- F⁻ attack on a Si(OH)F2-OSiH3 cluster representing SiO2 with Si–O bond rupture in aqueous medium, 3 further explicit waters, etchant at 1 mol/L, associative path: PBE0-D3(BJ)/SMD//B3LYP-D4 (remark: this method missed its lab check) free energy of the pre-reaction complex with respect to the isolated reactants at 25 °C 8.4 kJ mol⁻¹, G(first intermediate, adduct) − G(separated reactants) at 25 °C -9.1 kJ mol⁻¹, Gibbs energy at 25 °C of the second transition state, where the silicon–oxygen bond forms, referenced to infinitely separated reactants 21.8 kJ mol⁻¹, relative Gibbs energy of the adduct INT2 (25 °C, separated reactants as zero) 23.0 kJ mol⁻¹, Gibbs free energy change at 25 °C from the separated reactants to the third transition state (2 H transfers) 58.1 kJ mol⁻¹, relative Gibbs energy of intermediate 3 (adduct, 25 °C, separated reactants = 0) 43.0 kJ mol⁻¹
- bare β-Ga2O3 (010) surface, Cl atom (in Cl3Hf; bonded to Hf, and to Ga of the surface; one of 2 alike) of the adsorbed product of the step HfCl4 → HfCl3* + Cl*, coverage 0.73 per nm²: PBEsol ΔSCF on r2SCAN+rVV10 geometries (remark: its lab check passed, but had no case like this; the surface is metastable, as it has a lower form; the product may have lower forms) Cl 2p3/2 binding energy (referenced to the vacuum level of the adsorbate-free surface, calibrated to one measured line) 205.27 eV
- low-density amorphous InGaZnO4 (4.75 g/cm³), Ga atom (bonded to 4 O at 1.82 to 1.90 Å), defect-free, quenched sample 8: r²SCAN (remark: such values missed their lab check; a learned potential made the glass) ⁷¹Ga quadrupolar coupling constant C_Q -19.4 MHz, electric-field-gradient (EFG) asymmetry η 0.77
- GaN (wurtzite, compensated vacancies, cation sites 2.08% vacant, N sites 2.08% vacant), stress-free, Ga47N47 cell: GGA-PBEsol (remark: the same calculation in r2SCAN+rVV10 missed its lab check; the gap is narrow, which makes responses unsure) high-frequency relative permittivity ε∞ perpendicular to c 6.28, ε∞ parallel to c 6.27
- CH2NH2(a) → CHNH2(a) + H(a) on the Ru(0001) facet: RPBE//rev-vdW-DF2 (remark: not checked against measurements) reaction energy at infinite separation of the adsorbed species -0.19 eV
- hydroxylated wurtzite ZnO(0001) surface with 5.6 OH per nm² in bridge sites, surface O atom (bonded to Zn, and to Hf of the adsorbate; accepting an H bond from O; 0.5 Å above the adsorbate-free surface's top heavy atom) beside the adsorbed product of the step O-H* + Hf(NMe2)4 → O-Hf(NMe2)3* + HNMe2, coverage 0.92 per nm²: r2SCAN+rVV10 (remark: the slab has an unscreened polarization field; the product may have lower forms) r(O-Zn) 1.93 Å, length of the O-Hf bond to the adsorbed species 1.88 Å, H···A hydrogen-bond length (accepted from O) 1.97 Å
- heavily B-doped 4H-SiC (P6_3mc) with 6.25% substitution on the C sublattice (3.0×10²¹ cm⁻³), periodic array of neutral dopants, site beside 4 Si (quasi-cubic), at the undoped r2SCAN lattice, a competing form, moved to the site beside 4 Si (hexagonal), site symmetry 3m: r²SCAN (remark: not checked against measurements) energy relative to the preferred configuration with 3m site symmetry 0.04 eV, ⟨dNN⟩ around B 1.936 Å, shortest distance from B to an atom in its first coordination shell 1.922 Å, largest first-shell B–neighbor separation 1.941 Å, off-site displacement of the boron atom 0.03 Å
- a Si dangling bond (backed by three O) near the interface of nitrided SiO2 on Si(001), 5.8 Å into the amorphous SiO2 from interface 1, total charge 0, reaction: Si• + H2 → Si-H + H: LC-ωPBE + transition-state theory with a kT/h prefactor (remark: one path at one site in one model; the same calculation in HSE06 missed its lab check) log10 kf (kf in s⁻¹, ZPE-corrected) at 125 °C 9.4, log10 kf (kf in s⁻¹, ZPE-corrected) at 400 °C 11.1, log10 kr (s⁻¹, ZPE-corrected, T = 125 °C) 9.7, log10 kr (s⁻¹, ZPE-corrected, T = 400 °C) 11.3
- gas-phase reaction Te(tBu)2 + HF → Te(tBu)F + isobutane: ωB97M-V//PBE0-D3(BJ) (remark: not checked against measurements; the barrier from the reactants' complex may be much higher) ΔH‡ (298 K), one step, relative to separated reactants 199.8 kJ mol⁻¹, GTS − ΣG(separated reactants) at 298 K and 1 bar, one step 238 kJ mol⁻¹, GTS − ΣG(separated reactants) at 500 K and 1 bar, one step 266 kJ mol⁻¹, GTS − ΣG(separated reactants) at 700 K and 1 bar, one step 294 kJ mol⁻¹
- gas-phase reaction SiMe3(NEt2) + HF → SiMe2F(NEt2) + CH4: ωB97M(2)//PBE0-D3(BJ) reaction enthalpy at 298 K -163.2 kJ mol⁻¹
- aqueous conversion of [Ba(C2O4)(H2O)8] (tricapped trigonal prismatic, singlet, ligand bound by 1 carboxyl O) to [Ba(C2O4)(H2O)6] (dodecahedral, singlet, ligand bound by 2 carboxyl O), balanced by liquid water; ligand, in any protonation state: oxalate: LC-ωPBE-D3(BJ)/SMD//B3LYP-D4 with no outer waters (remark: not checked against measurements) standard Gibbs energy change (ΔG°, 25 °C) -12.8 kJ mol⁻¹
- fluorine at the coincidence-lattice interface of molybdenum (110) with the nitrogen-terminated (0001) face of WC-type TaN, most stable interstitial site, one solute atom per 1.05 nm², matched at 15:14 surface cells, rotated by 0.4°, TaN strained by 1.4% and -0.7%: r²SCAN (remark: not checked against measurements; an idealized interface, with no sites tried inside the TaN) segregation energy ΔE_seg from a bulk Mo substitutional site (negative if bound) -2.18 eV
- NH4⁺-assisted cleavage by F⁻ of the Si–O bond in a Si(OSiH3)F2-OSiH3 cluster representing SiO2 in water, 3 further explicit waters, etchant at 1 mol/L, its parts already together, associative path: ωB97M-V/SMD//B3LYP-D4 (remark: this method missed its lab check) gas-phase electronic energy component of the Gibbs free energy of activation at 25 °C 152.4 kJ mol⁻¹, continuum solvation component of the Gibbs free energy barrier at 25 °C -99.4 kJ mol⁻¹, vibrational zero-point term in the activation Gibbs energy at T = 25 °C -9.6 kJ mol⁻¹, thermal enthalpy component of the free energy barrier at 25 °C -6.7 kJ mol⁻¹, entropic contribution (−TΔS‡) to the Gibbs free energy of activation at 25 °C 14.3 kJ mol⁻¹
- C at the Σ27 (115)[1-10] symmetric tilt grain boundary in fcc Cu, one solute atom per 1.00 nm²: r²SCAN (remark: not checked against measurements; the fracture surfaces are metastable) surface segregation energy from an interstitial site in bulk Cu, solute at its most stable site on either fracture surface (negative if bound) -1.08 eV
- ionizing electron–Ru(PF3)3 collision in the gas phase that yields the Ru(PF3)2 cation, a neutral PF3 fragment and 2 free electrons: PBE0-D3(BJ)//ωB97X-D3(BJ) (remark: not checked against measurements; a ground state's spin is unsure) thermochemical threshold Eth(0 K) 8.87 eV
- Si0.5Ge0.5(100)-2×1 capped with one H per dimer atom, etch step (*Ge)2(*SiH)Ge(OH) + H2O(g) + H2O(g) → (*Ge)2Ge(OH)2 + *SiH2 + H2O(g) (H2O breaking the Ge-Si dimer bond, with a second H2O as the proton's relay), 1.22 nm² cell: r2SCAN+rVV10 (remark: not checked against measurements; one random arrangement of the alloy) joint adsorption energy of both molecules prior to reaction, with negative values for bound states -0.92 eV, ΔEr from isolated reactants to desorbed products -0.41 eV, reaction energy before product desorption, relative to the separated reactants -0.67 eV, desorption energy of the gaseous reaction product 0.27 eV
- clean TiN (100) facet, reaction C2H3O2* → CH3* + CO2 at a full inhibitor layer of acetic acid (bound by AcOH → C2H3O2* + ½ H2; 5.6 per nm²), 1.78 nm² cell: transition-state theory on optB88-vdW//r2SCAN+rVV10 (remark: r2SCAN+rVV10 missed its lab check on layers' densities and losses; with estimated vibrations) Arrhenius activation energy for desorption of the gaseous product at 250 °C 0.58 eV, log10 of the first-order rate constant for desorption of the gaseous product in s⁻¹ at 250 °C 10.5
- amorphous 10:1:1 indium-gallium-zinc oxide, O atom (bonded to 4 In; to 3 In without the defect; 3.68 Å from the defect) at interstitial H (charge +1; as a hydroxyl; nearest metals In at 2.7 Å, In at 2.7 Å, In at 2.8 Å, In at 2.8 Å and In at 2.9 Å): HSE06 on r2SCAN geometries (remark: such values missed their lab check; a learned potential made the glass) ¹⁷O quadrupolar coupling constant C_Q 1.67 MHz
- amorphous Ga-Zn-O with Ga:Zn = 1:5, O atom (neighbours Ga at 1.84 Å (which has 3 O), Zn at 1.98 Å (4 O), Zn at 2.01 Å (4 O), Zn at 2.26 Å (5 O); 2.86 Å from the defect) at an O vacancy (charge 0; the missing O was bonded to 2 Ga and 1 Zn; nearest metals Ga at 1.4 Å, Ga at 1.6 Å, Zn at 1.7 Å, Zn at 3.3 Å and Zn at 3.4 Å): r²SCAN (remark: not checked against measurements; a learned potential made the glass; with the core hole its sign may differ) O 1s BE shift (initial state only) vs. mean O BE of the defect-free film -0.09 eV, initial-state O 1s core-level binding energy shift relative to the same atom in the defect-free structure -0.14 eV
- gaseous ReO2, name: rhenium dioxide: B2GP-PLYP-D3(BJ)//ωB97X-D3(BJ) (remark: the doublet is spin-contaminated, so the true gap may differ much) electronic spin-state splitting E_doublet − E_quartet 0.21 eV
- α-cristobalite SiO2(101) with 4.9 single silanols per nm², C atom (in C12H34HfN4; bonded to 3 H and N; C-N 1.45 Å) of reacted Hf(NEtMe)4 (turned into C12H34HfN4 (with H2 from the slab, on O)), coverage 0.61 per nm²: PBEsol ΔSCF on r2SCAN+rVV10 geometries (remark: not checked against measurements; other products may be lower) carbon 1s core-level shift (CLS) from the C site with 3 H and one N as nearest neighbours in an isolated Hf(NEtMe)4 molecule 1.32 eV
- bare Mo(110), reaction MoCl5 → MoCl4* + Cl* at a full inhibitor layer of imidazole (bound by imidazole → C3H3N2* + ½ H2; 5.9 per nm²), 1.54 nm² cell: optB88-vdW//r2SCAN+rVV10 (remark: not checked against measurements) ETS − E(separated reactants) -1.64 eV, final-state energy with products adsorbed, relative to reactants at infinite separation -2.90 eV
- MgPt5P [P4/mmm, #123], r2SCAN structure: LAK areal ballistic conductance for transport normal to the (001) plane 0.472 ×10¹⁵ S/m², areal ballistic conductance for transport normal to the (100) plane 0.481 ×10¹⁵ S/m², areal ballistic conductance for transport normal to the (110) plane 0.487 ×10¹⁵ S/m², areal ballistic conductance for transport normal to the (101) plane 0.491 ×10¹⁵ S/m², areal ballistic conductance for transport normal to the (111) plane 0.494 ×10¹⁵ S/m²
- mono-Cl-terminated Si(111), one Cl per top-layer Si, etch step (*Si)3SiCl + H2O(g) + H2O(g) → (*Si)3Si(OH) + HCl(g) + H2O(g) (H2O replacing Cl, with a second H2O as the proton's relay), 1.15 nm² cell: RPBE//r2SCAN+rVV10 (remark: not checked against measurements) joint adsorption energy of both molecules prior to reaction, with negative values for bound states -0.09 eV, ΔEr from isolated reactants to desorbed products 0.03 eV, reaction energy before product desorption, relative to the separated reactants -0.16 eV, desorption energy (E_des) of both product molecules 0.19 eV
- ferroelectric orthorhombic HfO2, In_Hf center, in its lowest form at each charge: HSE (remark: not checked against measurements) lowest diagonal component of the elastic dipole tensor in its principal axes, for charge state -1 and a Fermi level at the valence band edge (positive if it swells the crystal) 3.0 eV, second-largest principal value of the elastic dipole tensor Pij at q = -1 with the Fermi level at the valence band edge (positive sign for expansion) 6.5 eV, largest principal elastic dipole component, q = -1, Fermi level referenced to and set at the VBM (positive sign for lattice dilation) 6.7 eV
- Al2O3/Al0.25Ga0.75N(0001) stack, O atom (bonded to 4 Al at 1.78 to 2.15 Å; 2.4 Å from the defect's centre; 4.9 Å into the amorphous Al2O3 from the interface at the Ga face (0001) of Al0.25Ga0.75N) at an O vacancy (charge 0; 3.9 Å into the amorphous Al2O3 from the interface at the N face (000-1) of Al0.25Ga0.75N) in a stack: r2SCAN ΔSCF on HSE06 geometries (remark: atoms' shifts narrowly missed their lab check; one small model of the interface; the glass has partly ordered) oxygen 1s binding energy minus its average over the interior of the amorphous Al2O3 lacking the defect -0.32 eV
- polar orthorhombic (Pca21) Hf0.5Zr0.5O2, (101) film at +1% biaxial strain, one quasi-random Hf16Zr16O64 cell: r2SCAN+rVV10 crystal density 8.180 g/cm^3, effective polar optical phonon frequency 300 1/cm
- Ruddlesden-Popper-type Sr3Ti2O7 with 1 La and 1 Sc substituting for Sr and Ti, respectively, per 2 formula units, lowest arrangement found, stress-free, space group P1, the ideal Ruddlesden-Popper cell's axes a ≤ b: GGA-PBEsol (remark: the same calculation in r2SCAN+rVV10 missed its lab check; the cell is polar, so this may be a frozen ferroelectric's response) soft phonon frequency for polarization along a 91 1/cm, soft-mode frequency ωs in the b direction 118 1/cm, c-axis soft-mode frequency 191 1/cm, soft-mode fraction of the ionic dielectric constant along a 0.24, soft-mode fraction of the ionic dielectric constant along b 0.19, fraction of the c-axis ionic permittivity due to the soft mode 0.17
- Cr adatom defect in free-standing monolayer WS2 (2H phase): HSE (remark: such values missed their lab check) (+/0) thermodynamic transition level above the valence band edge 1.57 eV, (+/0) thermodynamic transition level below the conduction band edge 0.79 eV, (+1/0) charge transition level relative to the vacuum level -4.54 eV
- Ca-doped, O-deficient tetragonal ZrO2 (P42/nmc) with Ca on 9.38% of cation sites and compensating vacancies on 4.69% of O sites, stress-free, one quasi-random Zr29Ca3O61 cell: HSE06 on r2SCAN+rVV10 geometries (remark: not checked against measurements) calculated electronic band gap (counting any defect levels) 5.61 eV
- beta-Si3N4, P_Si–H_i complex, net spin 0 μB at charge 0 and 1 μB at charge -1: HISS + one-dimensional multiphonon theory with HSE06 coupling (remark: it has rearranged away from the named sites; one charge is never the lowest (negative U); from an extrapolated curve; such values missed their lab check badly, and real capture can be far faster) direct multiphonon electron capture cross-section at 300 K, charge state 0 2.1e-15 cm²
- gas-phase reaction Zn(NEt2)2 → Zn(NEt2) + NEt2: PBE0-D3(BJ) (remark: not checked against measurements) BDE_298 288.4 kJ mol⁻¹, entropy of reaction at 298 K and 1 bar 200 J/(mol K)